First-principles data

At the MACE-MPA-0 (machine-learned potential) level, Y3BiO4Se2 (space group Amm2) shows a maximum phonon frequency at Γ (simulation cell) of 558.7 cm⁻¹ and an excess enthalpy over a mechanical mixture of I4/mmm Bi2O2Se and I4/mmm Y2O2Se of 15.16 meV per atom.

At the r²SCAN level, MgCdVO4 (space group Cm) shows a maximum phonon frequency at Γ (simulation cell) of 736.0 cm⁻¹ and a largest single-site spin moment (m_max) of 0.850 μ_B.

According to r²SCAN, Hg4STeSe2 (space group Cm) has a maximum phonon frequency at Γ (simulation cell) of 242.9 cm⁻¹ and an excess enthalpy over a mechanical mixture of Cm Hg4SSe3 and Cm Hg4STe3 of 7.533 meV per atom.

At the GFN1-xTB (tight binding) level, Sn3Si2Ge (space group Cm) shows a maximum phonon frequency at Γ (simulation cell) of 395.0 cm⁻¹ and an excess enthalpy over a mechanical mixture of Imm2 SnGe and Imm2 SnSi of -57.20 meV per atom.